We ran BEEF-vdW on the (010) surface of NbPtSi in Pnma (7.6 Å film) and found that its work function φ is 4.75 eV.